BBr3 in P63/m (under 3 GPa pressure) was studied in r²SCAN+D3(BJ), where its calculated lowest direct bandgap equals 3.939 eV.

Within RS-DDH, ordered Sc0.5Al0.5N in I41/amd (under 12 GPa pressure) is found to have a calculated lowest direct bandgap of 1.991 eV.

Within GW (G0W0@HSE06), Zn3BeSe4 in Pm is found to have a calculated lowest direct bandgap of 3.469 eV.

ordered ZnS0.25Se0.75 in P3m1 (ε_biax = -1.5% in the (0001) plane) was studied in GW (G0W0@HSE06), where its calculated lowest direct bandgap equals 3.041 eV.

Within PBEsol, ZnN6 in C2 is found to have a calculated lowest direct bandgap of 3.527 eV.

Within SCAN, HgLi2SiS2Se2 in C2 is found to have a calculated lowest direct bandgap of 1.902 eV.

Within HSE06, ZnY6GeN8 in P-42m is found to have a calculated lowest direct bandgap of 1.480 eV.

Within HSE06, ordered In0.25Al0.75N in R3m (ε_biax = +3.6% in the (0001) plane) is found to have a calculated lowest direct bandgap of 2.535 eV.